## gas-phase dissociation SnMe3(Me-amd)⁻ (rearranged) → SnMe2(Me-amd)⁻ (rearranged) + CH3, Me-amd: N,N'-dimethylacetamidinato
ωB97M-V//ωB97X-D3(BJ) results
remark: not checked against measurements; the ion is at best metastable
dissociation energy (T = 0 K): 0.62 eV